Calculated properties

At the r2SCAN+rVV10 level, a neutral vacant B site in NH₄Be₂(BO₃)F₂ (No. 146) (B-rich growth conditions) shows an E_form of 11.24 eV.
At the r2SCAN level, a neutral vacant S site in LaCuS₂ (No. 14) (S-rich growth conditions) shows an E_form of 3.68 eV.
According to r2SCAN+U, a neutral vacant O site in WAs₂O₇ (No. 4) (O-rich growth conditions) has an E_form of 2.14 eV.
At the r2SCAN level, a neutral vacant O site in Ni₂Th₇O₁₂ (No. 164) (O-rich growth conditions) shows an E_form of 6.04 eV.
At the r2SCAN level, a neutral vacant Fe site in Fe₄Ni₅Al₁₀ (No. 83) (Fe-rich growth conditions) shows an E_form of 0.69 eV.
At the r2SCAN+U+rVV10 level, a neutral vacant Mo site in MoSiO₂(PO₄) (No. 14) (Mo-rich growth conditions) shows an E_form of 5.90 eV.
At the r2SCAN+U level, a neutral vacant O site in W₂Sb₄O₁₃ (No. 1) (O-rich growth conditions) shows an E_form of 1.30 eV.
According to r2SCAN+rVV10, a neutral vacant Te site in CsAcTe₂ (No. 166) (Te-rich growth conditions) has an E_form of 4.62 eV.
According to r2SCAN, a neutral vacant Co site in ScCoRu (No. 91) (Co-rich growth conditions) has an E_form of 1.72 eV.
At the r2SCAN+rVV10 level, a neutral vacant S site in Bi₂MgS₄ (No. 227) (S-rich growth conditions) shows an E_form of 2.19 eV.
At the r2SCAN+rVV10 level, a neutral vacant Te site in Sr₈Bi₃SbTe₂ (No. 6) (Te-rich growth conditions) shows an E_form of 4.14 eV.
At the r2SCAN+rVV10 level, a neutral vacant Te site in MgInSbTe (No. 24) (Te-rich growth conditions) shows an E_form of 3.13 eV.
According to r2SCAN, a neutral In vacancy in BaPtIn2 (Cmcm) (In-rich) has an E_form of 1.34 eV.
At the r2SCAN level, a neutral N vacancy in KB4CN3 (Cmcm) (N-rich) shows an E_form of 7.22 eV.
At the r2SCAN level, a neutral vacant Pt site in half-Heusler HfPtSn (Pt-rich growth conditions) shows an E_form of 4.10 eV.
According to HSE06, a neutral vacant O site in CaAs₂O₆ (No. 162) (O-rich growth conditions) has an E_form of 4.18 eV.
According to r2SCAN, a neutral vacant Te site in IrOsSbTeSeS (No. 7) (Te-rich growth conditions) has an E_form of 4.24 eV.
At the r2SCAN level, a neutral Ga vacancy in TiW2Ga2B4 (Immm) (Ga-rich) shows an E_form of 0.43 eV.
According to r2SCAN+rVV10, a neutral vacant Cu site in PdCu₂Be₆ (No. 139) (Cu-rich growth conditions) has an E_form of 1.50 eV.
According to r2SCAN, a neutral O vacancy in LaSiBO5 (P31) (O-rich) has an E_form of 5.91 eV.
According to r2SCAN, a neutral vacant O site in BaMg₂(AsO₄)₂ (No. 148) (O-rich growth conditions) has an E_form of 2.40 eV.
According to r2SCAN, a neutral vacant O site in Y₂Os₂O₇ pyrochlore (O-rich growth conditions) has an E_form of 4.16 eV.
According to r2SCAN+U, a neutral vacant Ni site in MgNiO₂ (No. 123) (Ni-rich growth conditions) has an E_form of 3.69 eV.
According to r2SCAN+rVV10, a neutral Ag vacancy in AgCd2InS4 (Cmmm) (Ag-rich) has an E_form of 0.46 eV.
At the r2SCAN level, a neutral vacant Sn site in SnNbS₂ (No. 194) (Sn-rich growth conditions) shows an E_form of 0.57 eV.
According to r2SCAN+U, a neutral vacant vanadium site in BaV₁₀O₁₇ (No. 15) (V-rich growth conditions) has an E_form of 3.32 eV.
At the r2SCAN level, a neutral vacant Sc site in Sc₃CoSi₂ (No. 62) (Sc-rich growth conditions) shows an E_form of 2.44 eV.
At the r2SCAN level, a neutral vacant Ni site in WNiPt (No. 40) (Ni-rich growth conditions) shows an E_form of 1.78 eV.
At the r2SCAN level, a neutral vacant N site in Ti₄SiN₃ (No. 194) (N-rich growth conditions) shows an E_form of 2.99 eV.
According to r2SCAN, a neutral vacant Ni site in V₄Ni₂Pt₃ (No. 71) (Ni-rich growth conditions) has an E_form of 1.97 eV.
According to r2SCAN+rVV10, a neutral vacant Ba site in Ba₃BiO₅ (No. 12) (Ba-rich growth conditions) has an E_form of 4.85 eV.
According to r2SCAN+rVV10, a neutral vacant Se site in Ca₃Al₂As₂Se₂ (No. 166) (Se-rich growth conditions) has an E_form of 5.10 eV.